| formula | symmetry | method | remark | result |
|---|---|---|---|---|
| La6Al7 | R-3m | r²SCAN | - | maximum ρλ over the transport axes 37.7 ×10⁻¹⁶ Ω m²; degree of transport spin polarisation -1 % |
| C₁₇H₁₅ClO₂ | P2₁ | r²SCAN+rVV10 shifted to the HSE06 gap | - | theoretical onset energy in excess of the band gap Eg 0.04 eV; direct optical absorption onset E_onset at 10 μm⁻¹ 2.79 eV; α at 589 nm (direct transitions only) 0.00 per μm; ideal solar cell efficiency for a 0.5 μm thick absorber with direct absorption only 7.4 % |
| Pd₆PtGa | P4/mmm | r²SCAN | - | unscreened Drude plasma frequency ħω_p 4.71 eV; minimum principal-axis bare plasma energy ħω_p,min 3.91 eV; energy of the lowest plasmon mode 22.84 eV; plasmonic figure of merit −ε′/ε″ at 633 nm 0.74; solar absorptance of an opaque sample 30 %; visible light transmission (VLT) through a 10 nm film 24 % |
| Cs₂Sr(N₃)₄ | Cmcm | r²SCAN | - | formation energy from the elements -0.2 eV per atom |
| CuZn₄(TeO₃)₄Cl₂ | P-1 | r²SCAN | - | cell volume per atom 16 Å3/atom |
| NbCo₄Zn | F-43m | r²SCAN | - | mean Bader effective charge QB of Nb 1.16 e; mean Bader effective charge QB of Co -0.33 e; mean Bader effective charge QB of Zn 0.16 e |
| Mn₃Ti₅O₁₆ | Cm | r²SCAN+U | - | average electron effective mass 5.00 m0 |
| Ti6CBi | R-3m | r²SCAN | metallic, and in good metals electrons carry most of the heat | bulk-to-shear modulus ratio 1.69; longitudinal wave speed cL 6.04 km/s; transverse speed of sound 3.47 km/s; vm 3.86 km/s; Debye temperature TD 448 K; minimum lattice thermal conductivity 1.1 W/(m K) |
| Ra₂SrOsO₆ | I4/m | r²SCAN | - | theoretical band gap with SOC 0.00 eV |
| HfSnO₄ | I-4m2 | r²SCAN | - | distance to the convex hull 75 meV/atom; cohesive energy Ec 6.26 eV per atom; theoretical density 7.20 g cm⁻³; SOC-corrected formation energy -2.754 eV per atom |
| RhSbO₄ | I4₁md | r²SCAN | - | me* in the ab plane 0.42 m0; electron effective mass along the c axis 0.68 m0 |
| CaLa₂SnO₆ | R-3 | r²SCAN | - | ∂Eg/∂p 62.4 meV/GPa; theoretical V(dE_g/dV) -6.82 eV; bulk modulus of elasticity 109 GPa |